Computed values

r²SCAN predicts that the half-Heusler TiCoAs(110) surface (outermost layer TiCoAs, subsurface TiCoAs) has an outer atoms move out from slab middle (Ti) of -0.07 Å, an outer atoms move out from slab middle (Co) of -0.12 Å and an outer atoms move out from slab middle (As) of 0.05 Å. r²SCAN gives the (110) surface of MnGa4 (Im-3m) (ending in half a plane of Ga over MnGa2) an outer atoms move out from slab middle (Ga) of -0.12 Å. r²SCAN gives the (001) surface of Sr2Ga2S5 (Pbca) (ending in S over Sr) an outer atoms move out from slab middle (S) of -0.08 Å. r²SCAN gives a (100) slab of tungsten boride (W3B) (Cmcm) (outermost layer W3B, subsurface W3B) an outer atoms move out from slab middle (B) of -0.09 Å. r2SCAN+rVV10 predicts that the rock-salt yttrium antimonide(100) surface (outermost layer YSb, subsurface YSb) has an outer atoms move out from slab middle (Sb) of 0.11 Å and an outer atoms move out from slab middle (Y) of -0.11 Å. r2SCAN+rVV10 gives the (10-11) surface of Sr3Te2Se (P-3m1) (ending in half a plane of Se over Sr) an outer atoms move out from slab middle (Se) of -0.20 Å. r²SCAN gives a (0001) slab of Hg (mercury) (P6/mmm) (outermost layer half a plane of Hg, subsurface 2 Hg) an outer atoms move out from slab middle (Hg) of -0.06 Å. r²SCAN predicts that a (100) slab of lanthanum tin oxide (LaSnO) (P4/nmm) (outermost layer LaSnO, subsurface LaSnO) has an outer atoms move out from slab middle (La) of -0.10 Å, an outer atoms move out from slab middle (Sn) of -0.64 Å and an outer atoms move out from slab middle (O) of 0.02 Å. r2SCAN+rVV10 predicts that the Zn2Sn2Sb3As(100) surface (C2) (outermost layer half a plane of Sb, subsurface ZnSn) has an outer atoms move out from slab middle (Sb) of 0.09 Å. r²SCAN predicts that the (110) surface of AgAlGe2O6 (C2/c) (ending in O over Ag) has an outer atoms move out from slab middle (O) of -0.25 Å. r2SCAN+U predicts that the (011) surface of LiMnPO4 (Cmcm) (ending in Li over 4 O, P and 2 Mn) has an outer atoms move out from slab middle (Li) of -0.23 Å. r²SCAN gives a (201) slab of zirconium nitride (Zr4N5) (C2/m) (outermost layer N, subsurface ZrN) an outer atoms move out from slab middle (N) of -0.02 Å. r²SCAN gives the pre-perovskite lead titanate(100) surface (I4/m) (outermost layer Pb (out of PbO), subsurface O, O, O (out of PbO) and PbTi) an outer atoms move out from slab middle (Pb) of -0.18 Å. r²SCAN predicts that a (110) slab of yttrium germanide (YGe2) (Cmcm) (outermost layer Y, subsurface Ge) has an outer atoms move out from slab middle (Y) of -0.23 Å. r²SCAN predicts that a (10-1) slab of Na3BS3 (sodium orthothioborate) (C2/c) (outermost layer Na, subsurface S) has an outer atoms move out from slab middle (Na) of -0.08 Å. r²SCAN gives the (010) surface of YAu3 (Pmmn) (ending in half a plane of Au over half a plane of Au and YAu) an outer atoms move out from slab middle (Au) of 0.04 Å. r²SCAN predicts that the intermetallic Lu2In(11-20) surface (P63/mmc) (outermost layer Lu2In, subsurface Lu2In) has an outer atoms move out from slab middle (In) of -0.04 Å. r²SCAN gives a (110) slab of dysprosium platinum antimonide (DyPtSb) (F-43m) (outermost layer DyPtSb, subsurface DyPtSb) an outer atoms move out from slab middle (Dy) of -0.03 Å, an outer atoms move out from slab middle (Pt) of -0.22 Å and an outer atoms move out from slab middle (Sb) of 0.14 Å. r2SCAN+U gives the CoAl4B2O10(001) surface (P21/c) (outermost layer O, subsurface O and Al) an outer atoms move out from slab middle (O) of 0.04 Å. r²SCAN gives the intermetallic Ca2LaRh(001) surface (Cmcm) (outermost layer Ca, subsurface LaRh) an outer atoms move out from slab middle (Ca) of -0.03 Å. r2SCAN+rVV10 gives a (001) slab of silver magnesium aluminum telluride (AgMg2AlTe4) (I-42m) (outermost layer half a plane of Mg, subsurface 2 Te) an outer atoms move out from slab middle (Mg) of -2.42 Å. r²SCAN predicts that a (100) slab of hafnium copper antimonide (Hf2CuSb3) (P-4m2) (outermost layer half a plane of HfSb2, subsurface HfCuSb) has an outer atoms move out from slab middle (Hf) of -1.15 Å. r²SCAN gives the (10-10) surface of SrAs2O6 (P63/mcm) (ending in 2 O over As) an outer atoms move out from slab middle (O) of 0.34 Å. r²SCAN gives a (010) slab of wollastonite (calcium metasilicate) (P-1) (outermost layer Si, subsurface CaO) an outer atoms move out from slab middle (Si) of -0.46 Å.